Computed values

formula, system, method, remark, total energy with respect to the polar structure [meV per 8-atom cell]
an NbOI2-type monolayer of NbOCl2, "at +4% biaxial strain, in a form with no polar shift, on the polar form's lattice", DFT (PBEsol), not checked against measurements, 337.24
NbOI2-structured monolayer NbOBr2, "at -2% biaxial strain, in a form with no polar shift, on the polar form's lattice", DFT-LDA, not checked against measurements; it has no polar well, 0.0